First-principles data

Calculations on tetragonal CrMo$_2$V$_2$ (I4mm) with DFT (r2SCAN) yield a volume of 13.7 Å³/atom. With PBEsol+D3(BJ), we obtain for monoclinic ordered Mg$_{0.5}$Hg$_{0.5}$O (C2/c) (remark: doubtful: it includes the strain energy of another functional's geometry) a formation energy of -1.61 eV/atom.